Simulation summary

formula & space group & case & functional & result \\
\hline
Mg2GeO4 & P-3m1, No. 164 & uniaxial strain ∥ [11-20]: +1.6%, transverse dimensions constant & r2SCAN meta-GGA & mean distance to the nearest neighbour 1.853 Å; shortest distance from O to its first shell of neighbours 1.739 Å; longest distance from O to its first shell of neighbours 1.785 Å \\
rock-salt LaAs & Fm-3m & +1% uniaxial strain along [111], other dimensions held & DFT (PBEsol) & mean distance to the nearest neighbour 3.065 Å; shortest distance from La to its first shell of neighbours 3.065 Å; longest distance from La to its first shell of neighbours 3.065 Å \\
Ru3Rh & P-6m2, No. 187 & -1.5% (0001) biaxial strain, out-of-plane dimension fixed & DFT (PBE) & mean distance to the nearest neighbour 2.634 Å; shortest distance from Rh to its first shell of neighbours 2.682 Å; longest distance from Rh to its first shell of neighbours 2.692 Å \\
TiMoGeSi3 & C2, No. 5 & -2.25% (001) biaxial strain, out-of-plane dimension fixed & DFT (PBEsol) & mean distance to the nearest neighbour 2.508 Å; shortest distance from Ge to its first shell of neighbours 2.500 Å; longest distance from Ge to its first shell of neighbours 2.719 Å \\
RuCo & P3m1, No. 156 & +2% (0001) biaxial strain, out-of-plane dimension fixed & DFT (PBEsol) & mean distance to the nearest neighbour 2.517 Å; shortest distance from Co to its first shell of neighbours 2.447 Å; longest distance from Co to its first shell of neighbours 2.667 Å \\
GaB3N2As2 & Pmm2, No. 25 & keeping the GaB3N2P2 lattice & rVV10 & mean distance to the nearest neighbour 1.608 Å; mean distance from the As site to its first shell of neighbours 1.922 Å \\
FePtNi & Imm2, No. 44 & keeping the FeCoNi lattice & DFT (PBEsol) & mean distance to the nearest neighbour 2.442 Å; mean distance from the Pt site to its 12 nearest neighbours 2.476 Å \\
Fe3Co2Pt & P4/mmm, No. 123 & -2.25% (001) biaxial strain, out-of-plane dimension fixed & DFT (PBEsol) & mean distance to the nearest neighbour 2.454 Å; shortest distance from Co to its first shell of neighbours 2.386 Å; longest distance from Co to its first shell of neighbours 2.604 Å \\